Simulation summary

We ran rev-vdW-DF2 on the surface reaction BH2_ads → BH_ads + H_ads on single-crystal Mo(321) (remark: this method missed its lab check) and found that its reaction barrier measured from the adsorbed reactant is 0.36 eV.
When the surface reaction CH3CCH_ads → CH3CC_ads + H_ads on single-crystal Ru(10-11) is calculated with optB88-vdW//rev-vdW-DF2 (remark: the same calculation in rev-vdW-DF2 missed its lab check), the reaction barrier measured from the adsorbed reactant is 0.50 eV and the transition-state energy relative to the gas-phase reactant is -2.63 eV.
When the reaction CHCHCCH* → CHCHC* + CH* on Rh(111) is calculated with rev-vdW-DF2 (remark: this method missed its lab check), the reaction barrier measured from the adsorbed reactant is 1.22 eV.
We ran rev-vdW-DF2 on BH2OC(CF3)(CHC(CF3)(O))* → BHOC(CF3)(CHC(CF3)(O))* + H* on Ir(111) (remark: this method missed its lab check; a bond is so stretched that an adsorbate may be little more than its pieces; the saddle has no imaginary mode on a rigid slab; the barrier may be too low, as DFT didn't follow the whole path; the barrier may be far too high, as the path may not begin at the reactant's lowest pose) and found that its reaction barrier measured from the adsorbed reactant is 0.33 eV.
We ran RPBE//rev-vdW-DF2 on CH2OH(ads) → CH2(ads) + OH(ads) on C54-phase TiSi2(111) with Si termination and found that its reaction barrier measured from the adsorbed reactant is 0.71 eV.
When CH2NH(ads) → CH2(ads) + NH(ads) on hexagonal MoSi2(10-11) (Si termination) is calculated with r²SCAN+rVV10//rev-vdW-DF2 (remark: the same calculation in rev-vdW-DF2 missed its lab check), the reaction barrier measured from the adsorbed reactant is 1.53 eV and the transition-state energy relative to the gas-phase reactant is -0.84 eV.